Calculated properties

HSE06 predicts that In3Ga4P6As (Cm) (-1.5% biaxial strain in the (100) plane) has a calculated band gap of 1.87 eV.
HSE06 predicts that La4AsSe7 (P-4m2) has a calculated band gap of 0.00 eV.
HSE06 gives MgNa2SnSe4 (I-4) (on the lattice of MgAg2SnSe4) a calculated band gap of 3.06 eV.
LDA gives Sc5RhZn4 (P4/mmm) a calculated band gap of 0.00 eV.
HSE06 gives β-lead(II) oxide (Pbcm) (at 2 GPa) a calculated band gap of 2.85 eV. Measurements on PbO (orthorhombic, Pbcm) at ambient pressure find a band gap of 2.67 eV (300 K, indirect).
HSE12s gives MgScRhPt (P4/nmm) a calculated band gap of 0.00 eV.
SOGGA gives C10H4Bi2S2 (P21/c) a calculated band gap of 0.00 eV.
r2SCAN predicts that Ba2ScBiNb2O9 (Cmmm) has a calculated band gap of 0.00 eV.
PBE0-1/3 gives SrHOCl (C2/m) a calculated band gap of 7.93 eV.
HSE06 predicts that Sn2ZrS3Te3 (P3m1) (+1.6% uniaxial strain along [11-20], other dimensions held) has a calculated band gap of 0.00 eV.
HISS predicts that B2 PdAl (Pm-3m) (-0.5% uniaxial strain along [111]) has a calculated band gap of 0.00 eV.
PBEsol gives Pd5Cu3 (P63/mcm) a calculated band gap of 0.00 eV.
HLE17 predicts that PbCl2-type stannous chloride has a calculated band gap of 3.61 eV. When it is measured, the band gap is 3.9 eV.
PBEsol+SOC predicts that La3RhCd3Sn2 (P-62m) has a calculated band gap of 0.00 eV.
HSE06+D3 gives C4H4O2 (P21) (at 0.5 GPa) a calculated band gap of 4.99 eV.
HSE06 predicts that SrLa3Mg4 (I4/mmm) has a calculated band gap of 0.00 eV.